## bare TiSi₂(001) in the C54 phase, inhibitor layer of butanethiol (bound by BuSH → C4H9S* + H*), 1.57 nm² cell, 0.6 molecules per nm²
r2SCAN+rVV10 results
remark: the slab has a lower form
mean d(S-Ti) of the bonds to the surface: 2.56 Å
mean d(S-Si) of the bonds to the surface: 2.32 Å
mean qB of the largest adsorbed fragment of each molecule: -0.70 e
Δμ per cell vs. the uninhibited surface (positive for positive end outward): 0.25 e Å

## bare TiN(100) surface, inhibitor layer of diethyl disulfide (bound by Et2S2 → 2 C2H5S*), 1.78 nm² cell, 0.6 molecules per nm²
r2SCAN+rVV10 results
mean d(S-Ti) of the bonds to the surface: 2.64 Å
mean qB of the largest adsorbed fragment of each molecule: -0.61 e
Δμ per cell vs. the uninhibited surface (positive for positive end outward): -0.48 e Å